First-principles data

compound & system & method & remark & σ of the vertical level E − E$_{V}$ over sites, q = +1 → 0 [eV] & σ of the vertical level E − E$_{V}$ over sites, q = -1 → 0 [eV] & σ of the vertical level E − E$_{V}$ over sites, q = -2 → -1 [eV] \\
\hline
a-Sc–O (40 at.% Sc and 60 at.% O) & substitutional gallium on the scandium site & DFT-HSE06 & this method missed its lab check; a learned potential made the glass & 0.25 & 0.30 & 0.52 \\